Q: What does r²SCAN+D3(BJ)+SOC give for C₃H₃BrN₂S₃ in P2₁/m, no. 11 (remark: doubtful)?
A: The m_e* is 3.54 mₑ.

Q: What does optB88-vdW give for C₁₄H₈S₂ in P2₁/c, no. 14 (P = 4 GPa)?
A: The m_e* is 1.51 mₑ.